Task: estimate the r2SCAN result for AuAlSnTe4 (space group #82).
Answer: ρ_calc 6.10 g/cm3, energy above the convex hull of competing phases 23 meV atom⁻¹ and cohesion energy 3.05 eV atom⁻¹

Q: What does r2SCAN+rVV10 give for the (011) facet of Cs2BrCl5 (space group #11)?
A: The surface energy σ is 0.19 J/m².

Task: estimate the r2SCAN result for the (10-1) surface of OsGe2 (space group C2/m).
Answer: surface energy σ 1.24 J/m²

Task: estimate the r2SCAN result for DyTa3S6 (space group #182).
Answer: ρ_calc 7.46 g/cm3 and energy above the convex hull of competing phases -64 meV atom⁻¹